DFT results

A vacancy of As next to a vacancy of Ga in zinc-blende GaAs [F-43m] (charge +1, spin 1/2, about Cs symmetry, nucleus: Ga with 4 As at 2.45 to 2.47 Å, 2.45 Å from the atom with the most spin) was studied in PBEsol on HSE06 geometries (remark: sensitive to the k-mesh), where its Voronoi atomic spin population ρ equals 0.011 electrons. Within ωB97X-D3(BJ), the gas-phase silylation TS for Nb(CH3O)5 + SiH4 → Nb(CH3O)4(SiH3) + CH3OH (singlet PES) is found to have an incipient H–O bond distance of 1.22 angstrom and a Mayer bond order between the bond-forming H and O atoms of 0.41. Within r2SCAN+rVV10, the reaction O-ZrCl3* + H → O-ZrCl2* + HCl (ligand's removal by a hydrogen atom; following O-H* + ZrCl4 → O-ZrCl3* + HCl; the grafted Zr is bonded to one O and one OH of the surface) on α-cristobalite SiO2(101) with 4.9 single silanols per nm² (1.63 nm² cell) (remark: not checked against measurements) is found to have an activation energy from the adsorbed state of 0.18 eV, an E(TS) − E(separated reactants) of 0.14 eV, a reverse barrier height measured from the adsorbed product state of 0.27 eV and an overall barrier for reaction and desorption, taken as the largest uphill energy difference from any earlier to any later state of 0.59 eV. Within HSE06, an Al-site vacancy in alpha-alumina (charge -2, spin 1/2, about C1 symmetry, nucleus: O with 4 Al at 1.86 to 2.04 Å, 2.5 Å from the atom with the most spin) is found to have a ¹⁷O principal hyperfine coupling constant (smallest in magnitude) of 2.30 MHz, a principal component of A(¹⁷O) with the second-largest magnitude of 2.41 MHz, a ¹⁷O A-tensor eigenvalue of largest magnitude of -53.4 MHz and a core-polarization contribution to the ¹⁷O isotropic hyperfine coupling constant of 15.3 MHz.